Computed values

Calculations on rhombohedral Sb2O3F3 (#155) with r2SCAN+rVV10 yield a transport spin polarisation Pt (negative for minority spin) of 0.00 %, a vF (rms) of 6.90 10⁵ m/s, a minimum directional plasma frequency of 3.22 eV, a ρλ product of 29.2 10⁻¹⁶ Ω m², a product of bulk resistivity and mean free path along the most favourable axis of 24.2 10⁻¹⁶ Ω m² and a resistivity–mean free path product along the least favorable axis of 32.6 10⁻¹⁶ Ω m². Calculations on HoRuGe (Pnma) with r²SCAN yield a transport spin polarisation Pt (negative for minority spin) of 0.00 %, a minimum directional plasma frequency of 2.18 eV, a ħω_p (largest principal component) of 3.75 eV, a ρλ product of 16.9 10⁻¹⁶ Ω m², a product of bulk resistivity and mean free path along the most favourable axis of 11.8 10⁻¹⁶ Ω m² and a resistivity–mean free path product along the least favorable axis of 28.4 10⁻¹⁶ Ω m².